zinc blende SiC, Si-site Ni (Ni_Si), 3C polytype, charge +1, spin 1/2, about C3v symmetry, nucleus: Si with 4 C at 1.88 to 1.89 Å, 3.07 Å from the atom with the most spin, mean of 3 alike by hybrid DFT (HSE06) -> Voronoi atomic spin population ρ 0.007 electrons, s-projected spin magnetization within the atom's PAW sphere -0.001 electrons, net p-electron spin within the atom's projector augmented-wave sphere -0.004 electrons, d-orbital spin population in the atom's PAW sphere 0.006 electrons
monoclinic HfO2, Hf-site Sc paired with Hf-site W (Sc_Hf–W_Hf), charge +2, spin 1/2, about C1 symmetry, nucleus: Hf with 7 O at 2.03 to 2.20 Å, 2.14 Å from the atom with the most spin by PBEsol on HSE06 geometries -> Voronoi atomic spin population ρ -0.011 electrons